DFT results

h-BN (P63/mmc), N on B's site next to O on N's site, at the measured lattice, charge 0, Cs symmetry, atom: the defect's O, with 2 B as neighbours
functional: HSE06
largest wavenumber from the one-atom partial Hessian (rest of the lattice frozen): 949 1/cm

zinc-blende silicon carbide, C$_{\mathrm{Si}}$–H$_{\mathrm{i}}$ center, 3C polytype, charge +1, C3v symmetry, atom: the defect's C, with 3 C and 1 H as neighbours
functional: r2SCAN
largest wavenumber from the one-atom partial Hessian (rest of the lattice frozen): 799 1/cm
ν̃_E (intermediate-stiffness axis, all other atoms fixed): 799 1/cm
Einstein wavenumber along the softest principal axis (all other atoms fixed): 653 1/cm